Task: estimate the PBEsol+D3(BJ) result for Te substituting for S (site 4 of 4) in MgZn2S2Se (P3m1) (1 in 16).
Answer: theoretical maximum bandgap in the neighbourhood of the Fermi energy 1.676 eV and theoretical HOMO-LUMO gap 1.676 eV

Task: estimate the HSE06 result for a substitutional chlorine impurity at the sulfur site (5-fold site) in lanthanum gold sulfide LaAuS2 (Pbcm) (substitution level 1/16).
Answer: theoretical maximum bandgap in the neighbourhood of the Fermi energy 1.909 eV and theoretical HOMO-LUMO gap 0.000 eV

Q: What does r2SCAN+rVV10 give for a substitutional copper impurity at the iron site in sodium iron selenide Na2FeSe2 (Ibam) (substitution level 1/6) (remark: not the ground state)?
A: The theoretical maximum bandgap in the neighbourhood of the Fermi energy is 1.121 eV and the theoretical HOMO-LUMO gap is 1.121 eV.

Task: estimate the HSEsol result for neutral antisite lead on the selenium sublattice (site 3 of 4) in magnesium lead selenide MgPb7Se8 (P-1) (simulation box of 32 atoms).
Answer: theoretical maximum bandgap in the neighbourhood of the Fermi energy 0.257 eV, theoretical HOMO-LUMO gap 0.257 eV, M_tot per cell 2 μB and largest local spin magnetic moment μ_spin 0.392 μB